Simulation summary

Calculations on Ca3MoO6 in R-3, no. 148 with r2SCAN, quasi-harmonic to first order yield a r²SCAN orientation-averaged coefficient of linear thermal expansion at 300 K of 8.35 ×10⁻⁶ K⁻¹, a linear thermal expansivity α averaged from 300 K to 1000 K using the r2SCAN meta-GGA of 9.8 ×10⁻⁶ K⁻¹, a r2SCAN Grüneisen parameter γ at 300 K of 1.22 and a r2SCAN thermal pressure coefficient at 300 K of 2.85 MPa/K.